First-principles data

Within r2SCAN+U, Na2MnOsO6 (I4/m) is found to have a magnetic polarization J of 0.37 T and a spin polarization ratio at the Fermi level of -68 %.

tetragonal Sc₅AuGa₄ (P4/mmm, no. 123) was studied in r²SCAN, where its number of electrons in occupied 3d states per Sc atom equals 1.9, its occupied Sc 3d band centre relative to EF equals -2.18 eV, its number of electrons in occupied 5d states per Au atom equals 9.6, its occupied Au 5d band centre relative to EF equals -5.31 eV, its number of electrons in occupied 4s states per Ga atom equals 1.2 and its occupied Ga 4s band centre relative to EF equals -6.82 eV.

Within r²SCAN, Pt3AgP (C2/m) is found to have a C46 of 6.1 GPa.

RhAuIn2 (P4/mmm) was studied in r²SCAN, where its 4d-projected local density of states at the Fermi level per eV per rhodium atom equals 0.82, its 5d-projected local density of states at the Fermi level per eV per gold atom equals 0.081, its 5s-projected local density of states at the Fermi level per eV per indium atom equals 0.14 and its 5p-projected local density of states at the Fermi level per eV per indium atom equals 0.26.

Within r²SCAN, tetragonal Th₂CuC₂ (I4/mmm, no. 139) is found to have an interband imaginary permittivity ε″ at 0.5 eV of 11, an interband imaginary permittivity ε″ at 0.75 eV of 7.8, an interband imaginary permittivity ε″ at 1 eV of 7.1, an interband imaginary permittivity ε″ at 1.25 eV of 10, an interband imaginary permittivity ε″ at 1.5 eV of 15 and an interband imaginary permittivity ε″ at 2 eV of 11.

Within r2SCAN+rVV10, triclinic PtVS₄ (P1, no. 1) is found to have an incompressibility of 43 GPa.

cubic Ce₃Sn (Pm3̄m, no. 221) was studied in r²SCAN, where its incompressibility equals 38 GPa.

Within r²SCAN, hexagonal Hf₂Zr₃Sb₃ (P6₃/mcm, no. 193) is found to have an electric field gradient Vzz at Hf of -8.98 ×10²¹ V/m², a ηQ(Hf) of 0.00, a Hf quadrupolar coupling magnitude of 732 MHz, a highest Hf NQR frequency of 157 MHz, an electric field gradient Vzz at Zr of -3.09 ×10²¹ V/m² and a ηQ(Zr) of 0.12.